Relaxed structures from a DFT study of an As vacancy near the interface of Al2O3 on In0.5Ga0.5As(110)

They can include metastable forms and reference structures, such as a clean host or a free molecule. Learned potentials proposed many of the starting structures, and made any amorphous part.

A periodic cell (Al60As53Ga30H4In24O90, net moment 1 μB), relaxed in r2SCAN:
261
Lattice="11.849 0 0 0 12.4576 0 0.4713 -0.3127 30.4117" pbc="T T T"
As 1.672 4.154 0.14
As 1.645 8.262 0.181
As 7.364 8.275 0.195
As 1.654 0.015 0.299
As 7.811 4.152 0.43
Ga 3.113 6.222 0.491
Ga 9.068 1.913 0.664
Ga 8.897 6.462 0.672
Ga 8.947 10.036 0.738
Ga 2.748 10.329 0.815
As 7.73 12.291 0.802
Ga 2.789 2.131 0.865
H 8.543 12.301 2.081
In 0.245 4.157 2.358
In 0.293 8.245 2.439
In 6.132 4.196 2.52
In 6.073 8.241 2.491
In 0.191 12.392 2.493
As 4.472 2.148 2.635
As 10.502 2.06 2.633
As 4.447 6.195 2.592
As 10.452 6.224 2.562
As 4.418 10.289 2.61
As 10.468 10.271 2.639
In 5.861 -0.029 2.715
As 1.747 -0.024 4.628
As 7.689 4.142 4.637
As 1.71 4.153 4.586
As 1.755 8.25 4.629
As 7.659 8.276 4.604
As 7.632 -0.022 4.679
Ga 3.082 2.091 4.71
Ga 9.03 2.055 4.67
Ga 3.144 6.189 4.677
Ga 9.063 6.221 4.654
Ga 3.086 10.34 4.698
Ga 9.025 10.348 4.666
In 0.15 -0.008 6.712
As 10.391 2.06 6.746
In 0.144 4.14 6.695
In 6.095 4.136 6.741
As 4.484 6.2 6.747
As 10.388 6.209 6.746
In 0.139 8.282 6.699
In 6.084 8.274 6.717
As 4.49 10.358 6.723
As 10.397 10.37 6.717
In 6.068 -0.004 6.788
As 4.469 2.075 6.768
As 1.757 -0.002 8.786
As 7.674 -0.006 8.848
Ga 3.099 2.088 8.846
Ga 9.038 2.068 8.843
As 1.726 4.157 8.803
Ga 3.113 6.228 8.807
Ga 9.033 6.211 8.842
As 1.734 8.296 8.786
As 7.682 8.289 8.806
Ga 3.113 10.365 8.774
Ga 9.038 10.374 8.793
As 7.661 4.133 8.851
As 4.519 10.36 10.799
In 6.063 0.011 10.921
In 12.016 -0.001 10.868
As 4.442 2.067 10.947
As 10.376 2.062 10.93
In 11.971 4.133 10.891
As 4.498 6.241 10.866
As 10.389 6.227 10.927
In 6.141 8.308 10.931
In 11.99 8.317 10.879
As 10.39 10.394 10.851
In 6.071 4.136 10.959
Ga 3.137 10.376 12.817
Ga 3.087 6.206 12.884
As 1.702 -0.088 12.988
As 7.619 0.073 13.025
Ga 3.06 2.009 13.039
Ga 9.015 2.096 13.046
As 1.747 4.121 12.957
Ga 9.037 6.275 13.033
As 1.74 8.312 12.955
As 7.749 8.391 13.044
Ga 9.154 10.547 13.025
As 7.653 4.193 13.083
In 11.591 11.716 14.738
As 4.535 10.426 14.858
As 10.592 1.824 14.955
In 12.007 4.088 15.035
As 4.362 6.2 14.984
As 10.543 6.365 15.039
In 5.975 8.261 14.988
In 11.96 8.752 15.019
In 6.172 0.021 15.227
As 4.401 2.027 15.176
In 5.976 4.108 15.15
Ga 2.577 6.499 16.671
Ga 3.053 10.47 16.782
As 1.444 -0.078 16.898
Ga 2.704 2.022 17.004
As 7.962 3.818 16.956
Ga 9.088 6.008 16.992
As 7.471 7.942 17.182
As 1.456 8.592 17.227
Ga 9.683 1.755 17.256
As 1.467 4.297 17.315
As 7.747 0.086 17.364
Ga 8.473 10.24 17.431
H 4.106 10.678 17.96
O 10.257 9.966 18.244
H 7.316 3.946 18.328
O 3.556 6.615 18.313
O 10.836 2.805 18.452
O 3.366 1.424 18.874
O 9.974 5.548 18.869
O 10.417 0.469 19.017
O 4.972 4.031 19.111
Al 11.344 4.43 19.102
Al 10.966 11.329 19.132
Al 2.075 0.108 19.245
Al 3.774 5.246 19.368
O 5.132 9 19.547
O 8.018 9.869 19.541
Al 3.837 7.811 19.568
Al 7.002 8.392 19.611
Al 9.781 9.054 19.721
O 0.734 11.135 19.741
O 8.747 7.67 19.932
Al 11.149 1.796 19.956
Al 4.006 2.646 19.967
O 6.256 11.522 20.052
O 2.768 4.051 20.222
O 3.156 11.244 20.229
O 1.081 1.321 20.262
Al 8.983 6.014 20.259
Al 4.817 10.592 20.285
O 5.925 2.264 20.395
Al 6.23 3.984 20.371
O 0.692 5.658 20.417
O 2.293 8.318 20.381
O 7.328 5.371 20.521
O 4.511 6.458 20.497
Al 1.852 10.063 20.518
O 11.304 8.51 20.637
Al 6.299 0.639 20.743
O 10.913 3.576 20.738
O 10.022 10.679 20.726
Al 8.077 11.154 20.729
Al 0.789 7.35 20.906
O 8.03 0.478 21.092
O 6.655 7.925 21.37
Al 1.656 4.57 21.492
Al 5.914 6.283 21.591
O 10.645 1.152 21.674
O 3.532 2.111 21.66
Al 1.843 1.742 21.784
O 5.436 4.463 21.904
O 9.806 5.902 21.877
Al 11.169 9.93 21.95
O 5.221 0.375 22.056
O 1.17 9.934 22.146
O 4.941 10.156 22.071
Al 8.987 1.369 22.22
Al 10.19 4.166 22.245
O 7.735 10.423 22.346
O 1.123 3.159 22.517
Al 6.406 9.224 22.531
O 8.722 3.105 22.6
O 2.61 5.405 22.714
O 0.552 7.043 22.711
Al 11.45 0.392 23.049
O 1.398 0.462 22.956
Al 4.804 1.936 22.985
Al 10.613 7.118 23.005
O 10.405 8.849 23.146
O 5.179 6.563 23.161
Al 4.732 11.57 23.217
Al 4.313 4.992 23.332
O 11.007 11.211 23.27
O 8.914 0.394 23.699
O 11.114 4.356 23.725
Al 1.951 9.63 23.706
O 2.874 8.145 23.82
O 6.432 1.922 23.877
Al 1.948 6.584 23.915
Al 7.941 11.332 23.908
O 4.257 3.38 24.037
O 4.072 0.695 24.146
Al 7.569 3.262 24.104
O 3.195 10.856 24.128
O 6.109 8.709 24.166
O 6.245 11.642 24.157
Al 0.449 2.96 24.304
O 11.157 1.525 24.361
Al 4.508 7.616 24.399
Al 2.327 0.534 24.483
O 6.901 4.721 24.644
O 10.114 6.693 24.628
Al 10.698 10.002 24.574
O 3.584 5.993 24.907
O 0.675 9.646 24.894
O 8.842 10.225 24.928
O 2.046 2.207 24.957
Al 9.473 1.236 25.226
Al 5.98 0.609 25.27
O 8.798 2.883 25.34
Al 11.218 5.307 25.269
O 0.892 6.368 25.39
Al 3.679 2.762 25.578
O 12.075 3.81 25.863
Al 6.537 8.489 25.886
O 2.034 -0.233 26.034
O 7.705 0.433 25.956
Al 3.318 11.006 25.968
O 7.509 6.991 26.059
O 4.805 8.15 26.118
Al 9.259 7.013 26.16
O 5.009 1.78 26.327
Al 6.836 5.287 26.276
O 10.755 10.307 26.343
O 4.933 11.458 26.282
Al 3.765 5.585 26.642
O 2.977 3.961 26.738
O 10.179 5.624 26.764
O 2.508 9.687 26.81
Al 0.637 9.931 26.753
Al 8.97 10.083 26.767
O 10.071 1.389 26.873
O 7.123 9.802 26.904
Al 8.972 3.029 27.145
O 5.36 5.414 27.071
Al 1.165 6.8 27.138
Al 1.308 3.647 27.265
O 9.437 8.357 27.281
O 2.884 6.94 27.428
O 7.723 4.291 27.472
Al 3.722 8.544 27.512
O 12.133 8.261 27.572
Al 7.914 0.322 27.725
Al 5.75 10.722 27.678
Al 1.748 0.292 27.826
O 0.934 1.949 27.819
O 0.725 5.254 27.947
O 0.484 11.431 27.953
O 9.067 11.443 27.97
Al 4.956 1.199 28.078
O 3.394 0.521 28.212
Al 11.073 1.829 28.237
O 6.273 -0.138 28.291
O 8.026 1.974 28.267
O 10.393 3.481 28.306
Al 10.839 5.187 28.355
O 4.725 9.573 28.462
Al 10.652 8.239 28.62
Al 10.713 11.462 28.789
Al 6.943 3.31 28.854
O 5.418 2.561 29.023
O 10.503 6.592 29.349
O 10.692 0.686 29.5
O 10.58 9.796 29.49
H 4.661 5.916 29.759

A periodic cell (Al60As53Ga30H4In24O90, charge +1), relaxed in r2SCAN:
261
Lattice="11.849 0 0 0 12.4576 0 0.4713 -0.3127 30.4117" pbc="T T T"
As 1.731 4.135 0.163
As 1.699 8.229 0.235
As 7.407 8.275 0.236
As 1.712 12.438 0.315
As 7.85 4.151 0.439
Ga 3.176 6.193 0.52
Ga 9.112 1.913 0.667
Ga 8.941 6.462 0.698
Ga 8.991 10.04 0.766
As 7.78 12.285 0.834
Ga 2.843 2.103 0.875
Ga 2.8 10.3 0.855
H 8.601 12.307 2.108
In 0.308 4.127 2.376
In 6.198 4.166 2.541
In 0.358 8.214 2.496
In 6.132 8.211 2.53
In 0.259 12.364 2.508
As 10.561 2.031 2.639
As 4.543 2.114 2.644
As 4.514 6.163 2.624
As 10.515 6.195 2.582
As 10.535 10.245 2.661
As 4.478 10.254 2.655
In 5.923 12.391 2.75
As 1.79 4.11 4.602
As 7.74 8.229 4.633
As 1.828 12.394 4.642
Ga 3.165 2.05 4.716
Ga 9.107 2.008 4.68
As 7.772 4.099 4.653
Ga 3.217 6.148 4.703
Ga 9.147 6.177 4.674
As 1.825 8.207 4.704
Ga 3.156 10.295 4.741
Ga 9.104 10.299 4.686
As 7.71 12.385 4.71
In 0.237 -0.064 6.712
In 0.244 4.08 6.711
In 6.169 8.215 6.735
As 10.497 10.309 6.736
In 6.152 -0.071 6.815
As 4.568 2.019 6.773
As 10.487 2.004 6.753
In 6.188 4.084 6.752
As 4.567 6.145 6.772
As 10.49 6.149 6.773
In 0.24 8.222 6.801
As 4.566 10.292 6.776
As 1.864 -0.072 8.775
Ga 3.21 2.01 8.84
Ga 9.155 1.999 8.846
As 1.838 4.083 8.819
Ga 3.21 6.165 8.829
As 7.794 8.22 8.814
Ga 3.2 10.29 8.83
Ga 9.139 10.3 8.79
As 7.789 -0.074 8.863
As 7.782 4.063 8.85
Ga 9.149 6.146 8.858
As 1.814 8.22 8.948
As 4.652 6.168 10.846
As 4.647 10.291 10.841
As 10.546 10.324 10.834
In 0.314 -0.06 10.858
In 6.211 -0.076 10.944
As 4.554 1.962 10.941
As 10.493 1.978 10.943
In 0.24 4.05 10.899
In 6.16 4.027 10.911
In 6.278 8.253 10.939
As 10.465 6.115 10.988
In 0.211 8.199 11.077
Ga 3.315 6.063 12.875
Ga 3.373 10.331 12.915
Ga 3.186 1.939 13.028
Ga 9.105 2.015 13.03
As 7.677 4.042 13.05
As 1.867 4.054 12.965
Ga 9.034 6.111 13.035
Ga 9.342 10.49 12.961
As 1.869 12.289 12.971
As 7.763 -0.053 13.07
As 2.032 8.219 13.115
As 7.888 8.327 13.064
In 11.62 11.895 14.563
As 10.602 1.866 14.994
In 12.046 4.053 14.981
As 4.586 6.053 14.956
In 6.143 8.157 15.047
As 4.73 10.342 14.993
As 10.386 6.144 15.089
As 4.506 1.886 15.161
In 6.109 3.923 15.176
In 6.351 -0.053 15.315
In 10.734 8.831 15.359
As 1.512 8.32 15.521
Ga 2.635 6.203 16.417
Ga 2.86 10.179 16.516
As 1.496 12.222 16.844
Ga 2.774 1.916 16.937
Ga 8.954 9.97 16.927
As 7.969 3.598 17.062
Ga 8.948 5.84 17.076
Ga 9.742 1.616 17.334
As 1.489 4.166 17.255
As 7.484 7.845 17.271
As 7.984 12.218 17.328
H 3.131 9.397 17.958
O 3.211 6.7 18.171
H 7.198 3.664 18.375
O 10.356 9.897 18.354
O 10.887 2.835 18.478
O 3.31 1.446 18.829
O 9.899 5.523 18.897
O 10.479 0.501 18.978
O 4.83 4.122 19.021
Al 2.036 0.118 19.235
Al 11.295 4.462 19.166
Al 10.923 11.327 19.211
Al 3.61 5.347 19.262
Al 3.71 7.99 19.292
O 5.095 9.114 19.471
Al 6.954 8.46 19.6
O 7.984 9.885 19.669
O 0.731 11.186 19.735
Al 9.668 9.104 19.792
Al 3.911 2.723 19.916
O 8.694 7.677 19.939
Al 11.156 1.833 19.98
O 6.21 11.627 20.017
O 3.162 11.261 20.144
O 2.668 4.117 20.182
O 2.151 8.38 20.232
O 1.073 1.346 20.258
O 5.83 2.342 20.314
Al 6.108 4.073 20.268
Al 8.894 6.033 20.272
O 4.409 6.613 20.271
Al 4.824 10.641 20.325
O 0.604 5.701 20.379
O 7.225 5.423 20.459
Al 1.837 10.116 20.524
Al 6.245 0.736 20.726
O 11.21 8.541 20.703
Al 8.011 11.233 20.728
O 10.889 3.604 20.776
O 10.008 10.771 20.768
Al 0.714 7.399 20.903
O 7.982 0.571 21.068
O 6.563 7.987 21.335
Al 1.579 4.613 21.48
Al 5.743 6.385 21.463
O 3.495 2.166 21.621
O 10.614 1.171 21.661
Al 1.817 1.78 21.787
O 5.271 4.571 21.778
O 9.738 5.934 21.884
Al 11.13 9.969 21.984
O 5.191 0.438 22.051
O 1.151 9.976 22.145
O 4.92 10.218 22.084
Al 8.956 1.419 22.215
Al 10.141 4.214 22.265
O 7.691 10.502 22.363
O 1.088 3.193 22.51
Al 6.39 9.267 22.525
O 8.691 3.148 22.609
O 2.532 5.459 22.689
O 0.498 7.078 22.7
O 1.369 0.501 22.953
Al 4.759 1.992 22.969
Al 10.554 7.167 23.001
Al 11.419 0.433 23.051
O 5.062 6.642 23.062
O 10.365 8.898 23.187
Al 4.708 11.634 23.228
Al 4.241 5.053 23.274
O 10.994 11.254 23.3
O 8.884 0.446 23.692
O 11.092 4.407 23.722
Al 1.917 9.687 23.718
O 2.824 8.196 23.814
O 6.393 1.983 23.867
Al 1.899 6.637 23.907
Al 7.909 11.389 23.927
O 4.22 3.442 23.997
O 4.032 0.757 24.132
Al 7.538 3.314 24.109
O 3.17 10.907 24.129
O 6.094 8.727 24.152
O 6.211 11.705 24.17
Al 0.417 3.01 24.297
O 11.125 1.578 24.35
Al 4.47 7.663 24.368
Al 2.294 0.584 24.483
O 6.859 4.772 24.637
O 10.074 6.726 24.628
Al 10.67 10.053 24.606
O 2.017 2.26 24.946
O 3.556 6.04 24.877
O 0.648 9.699 24.911
O 8.82 10.294 24.95
Al 9.445 1.288 25.221
Al 5.961 0.677 25.27
O 8.769 2.936 25.343
Al 11.188 5.355 25.268
O 0.861 6.415 25.391
Al 3.657 2.819 25.55
O 12.043 3.855 25.858
Al 6.504 8.523 25.88
O 2.012 -0.182 26.033
O 7.682 0.489 25.953
Al 3.291 11.051 25.968
O 7.481 7.03 26.063
O 4.767 8.199 26.092
Al 9.23 7.051 26.167
O 4.981 1.838 26.318
Al 6.805 5.328 26.276
O 4.899 11.509 26.289
O 10.73 10.337 26.378
Al 3.74 5.635 26.616
O 2.955 4.012 26.712
O 10.162 5.671 26.771
O 2.484 9.734 26.815
Al 0.617 9.967 26.772
Al 8.938 10.117 26.785
O 10.05 1.427 26.866
O 7.091 9.839 26.901
Al 8.948 3.074 27.147
O 5.328 5.47 27.064
Al 1.144 6.834 27.143
Al 1.29 3.686 27.243
O 9.409 8.39 27.295
O 2.862 6.982 27.419
O 7.693 4.332 27.478
Al 3.701 8.584 27.5
O 12.119 8.296 27.588
Al 7.889 0.364 27.724
Al 5.722 10.764 27.676
Al 1.728 0.343 27.811
O 0.913 1.996 27.813
O 0.715 5.282 27.951
O 0.47 11.481 27.96
O 9.037 11.483 27.983
Al 4.932 1.251 28.073
O 3.365 0.587 28.221
Al 11.052 1.87 28.226
O 6.247 -0.093 28.285
O 8.013 2.013 28.271
O 10.372 3.52 28.302
Al 10.828 5.221 28.355
O 4.707 9.603 28.457
Al 10.632 8.269 28.626
Al 10.693 11.496 28.785
Al 6.936 3.345 28.869
O 5.408 2.601 29.03
O 10.508 6.62 29.361
O 10.688 0.726 29.497
O 10.576 9.829 29.494
H 4.731 5.895 29.797

A periodic cell (Al60As53Ga30H4In24O90, charge +3), relaxed in r2SCAN:
261
Lattice="11.849 0 0 0 12.4576 0 0.4713 -0.3127 30.4117" pbc="T T T"
As 1.665 4.129 0.113
As 1.637 8.229 0.154
As 7.342 8.274 0.165
As 1.643 12.438 0.288
As 7.821 4.162 0.425
Ga 3.1 6.191 0.46
Ga 9.063 1.921 0.634
Ga 8.885 6.478 0.656
Ga 8.913 10.046 0.718
Ga 2.771 2.098 0.833
Ga 2.743 10.296 0.777
As 7.721 12.296 0.788
H 8.534 12.313 2.067
In 0.217 4.119 2.309
In 0.273 8.213 2.39
In 6.047 8.198 2.441
In 6.117 4.153 2.465
As 10.443 6.193 2.538
In 0.162 12.344 2.455
As 10.49 2.019 2.616
As 4.462 2.105 2.603
As 4.435 6.147 2.561
As 4.402 10.243 2.592
As 10.444 10.229 2.623
In 5.838 12.382 2.662
As 1.695 4.084 4.538
Ga 9.005 1.984 4.617
As 7.672 4.07 4.59
Ga 3.122 6.118 4.62
Ga 9.039 6.15 4.595
As 1.751 8.187 4.572
As 7.639 8.205 4.561
Ga 8.988 10.28 4.619
As 1.734 12.366 4.587
As 7.608 12.367 4.642
Ga 3.061 2.022 4.651
Ga 3.068 10.277 4.662
In 0.123 4.04 6.621
In 0.116 8.189 6.594
In 6.051 8.182 6.639
In 0.13 12.356 6.639
As 4.446 1.975 6.724
As 10.378 1.962 6.699
In 6.064 4.038 6.655
As 4.464 6.103 6.699
As 10.379 6.114 6.686
As 4.466 10.267 6.713
As 10.383 10.277 6.671
In 6.041 12.358 6.725
As 1.71 4.023 8.745
Ga 3.083 6.095 8.724
Ga 9.013 6.092 8.734
As 1.721 8.175 8.687
As 7.66 8.17 8.742
Ga 3.082 10.249 8.744
Ga 8.993 10.259 8.689
As 1.722 12.328 8.745
Ga 3.075 1.956 8.774
Ga 9.019 1.954 8.757
As 7.656 4.016 8.76
As 7.657 12.34 8.802
In 11.957 8.122 10.719
In 11.961 -0.099 10.791
In 6.07 3.986 10.828
In 11.997 4 10.836
As 4.478 6.061 10.787
As 10.366 6.055 10.837
In 6.06 8.14 10.799
As 4.49 10.228 10.808
As 10.395 10.24 10.782
As 4.455 1.931 10.875
As 10.358 1.954 10.879
In 6.056 12.324 10.861
Ga 8.697 10.225 12.487
As 1.807 8.157 12.732
Ga 3.152 6.034 12.834
As 1.834 12.264 12.808
Ga 8.989 1.923 12.931
As 1.743 3.998 12.938
Ga 8.976 6 12.864
Ga 3.224 10.207 12.898
Ga 3.156 1.959 12.974
As 7.571 3.973 12.997
As 7.626 8.103 12.98
As 7.594 12.313 13.05
In 0.233 7.859 14.716
In 0.402 0.203 14.871
As 10.397 1.918 15.046
In 12.034 3.993 15.044
As 10.306 6.01 14.955
As 4.359 6.083 14.979
As 4.514 10.242 15.015
As 4.453 1.945 15.142
In 6.002 8.112 15.068
In 6.024 4.023 15.154
In 6.144 -0.102 15.301
Ga 2.544 6.333 16.665
Ga 2.808 9.961 16.746
As 7.945 3.774 17.017
As 1.034 8.303 17.036
As 1.727 12.215 16.999
Ga 2.871 2.002 17.06
Ga 9.045 5.964 17.111
As 7.522 7.957 17.233
As 1.48 4.171 17.32
As 7.731 0.082 17.395
Ga 9.688 1.726 17.448
Ga 8.5 10.267 17.518
H 3.508 9.524 18.165
H 7.156 3.888 18.303
O 3.485 6.687 18.27
O 10.302 10.043 18.28
O 10.844 2.884 18.515
O 3.413 1.499 18.917
O 9.974 5.599 18.895
O 10.492 0.546 18.989
O 4.988 4.138 19.128
Al 11.358 4.509 19.199
Al 10.998 11.389 19.206
Al 2.134 0.184 19.361
Al 3.817 5.387 19.408
Al 3.86 8.012 19.404
O 5.252 9.13 19.583
O 8.071 9.952 19.572
Al 7.041 8.477 19.681
Al 9.827 9.125 19.765
O 0.799 11.225 19.757
O 8.785 7.744 19.937
Al 11.183 1.878 20.022
Al 4.026 2.765 20.01
O 6.304 11.616 20.096
O 2.79 4.173 20.223
O 3.232 11.296 20.205
O 1.12 1.404 20.297
Al 8.994 6.092 20.307
O 2.283 8.401 20.29
O 5.935 2.359 20.432
Al 6.245 4.083 20.401
O 0.681 5.714 20.397
O 4.566 6.662 20.407
Al 4.898 10.666 20.411
O 7.345 5.456 20.518
Al 1.903 10.132 20.548
O 11.343 8.596 20.648
Al 6.32 0.735 20.8
O 10.927 3.641 20.795
O 10.075 10.769 20.756
Al 8.096 11.239 20.779
Al 0.814 7.417 20.906
O 8.061 0.573 21.107
O 6.722 8.009 21.425
Al 1.675 4.656 21.516
Al 5.889 6.409 21.588
O 10.668 1.197 21.685
O 3.546 2.203 21.678
Al 1.863 1.831 21.842
O 5.402 4.602 21.878
O 9.829 5.974 21.903
Al 11.211 9.994 21.997
O 5.202 0.429 22.07
O 4.974 10.211 22.146
O 1.218 10 22.165
Al 9.013 1.447 22.257
Al 10.196 4.242 22.301
O 7.769 10.508 22.386
O 1.137 3.251 22.537
O 8.737 3.178 22.628
Al 6.458 9.291 22.605
O 2.635 5.496 22.719
O 0.578 7.101 22.704
O 1.416 0.53 22.977
Al 4.81 1.998 23.02
Al 10.643 7.18 23.044
Al 11.467 0.454 23.085
O 5.165 6.672 23.157
O 10.43 8.91 23.164
O 11.04 11.27 23.304
Al 4.741 11.639 23.275
Al 4.336 5.082 23.364
O 8.95 0.46 23.72
Al 1.969 9.699 23.75
O 11.135 4.431 23.761
O 6.447 1.981 23.878
Al 1.971 6.654 23.941
O 2.888 8.217 23.854
O 4.275 3.454 24.045
Al 7.963 11.415 23.97
Al 7.572 3.326 24.136
O 4.083 0.763 24.171
O 6.14 8.77 24.224
O 3.205 10.931 24.165
O 6.261 11.714 24.18
Al 0.468 3.036 24.343
O 11.173 1.605 24.374
Al 4.524 7.696 24.435
Al 2.34 0.597 24.517
Al 10.709 10.059 24.611
O 6.879 4.782 24.653
O 10.136 6.759 24.66
O 3.612 6.057 24.926
O 0.683 9.704 24.92
O 2.066 2.278 24.962
O 8.858 10.283 24.958
Al 5.992 0.667 25.308
Al 9.494 1.308 25.251
Al 11.241 5.373 25.309
O 8.806 2.949 25.361
O 0.913 6.433 25.409
Al 3.697 2.838 25.596
O 12.095 3.874 25.901
Al 6.553 8.537 25.943
O 7.726 0.48 25.962
Al 3.33 11.074 26.012
O 2.047 -0.164 26.065
O 7.523 7.04 26.086
Al 9.271 7.066 26.191
O 4.817 8.215 26.157
O 5.022 1.845 26.346
Al 6.843 5.345 26.294
O 4.95 11.522 26.306
O 10.765 10.357 26.378
Al 3.781 5.648 26.669
O 2.991 4.025 26.758
O 10.195 5.68 26.792
O 2.517 9.75 26.838
Al 0.646 9.985 26.784
Al 8.981 10.134 26.802
O 10.086 1.452 26.893
O 7.135 9.86 26.947
O 5.373 5.47 27.1
Al 8.986 3.094 27.169
Al 1.183 6.86 27.166
Al 1.329 3.706 27.307
O 9.445 8.409 27.311
O 2.9 7.002 27.45
O 7.733 4.352 27.486
Al 3.729 8.607 27.545
O 12.144 8.316 27.596
Al 7.926 0.377 27.738
Al 5.759 10.782 27.712
O 0.947 2.001 27.84
Al 1.757 0.348 27.853
O 0.742 5.317 27.977
O 0.489 11.489 27.975
O 9.077 11.502 27.993
Al 4.963 1.258 28.1
O 3.404 0.574 28.249
O 6.285 -0.075 28.309
Al 11.087 1.887 28.257
O 8.027 2.032 28.268
O 10.404 3.537 28.336
Al 10.858 5.24 28.38
O 4.723 9.643 28.502
Al 10.666 8.285 28.642
Al 10.72 11.511 28.806
Al 6.939 3.365 28.852
O 5.416 2.621 29.045
O 10.51 6.638 29.378
O 10.692 0.743 29.521
O 10.58 9.843 29.512
H 4.658 5.889 29.742
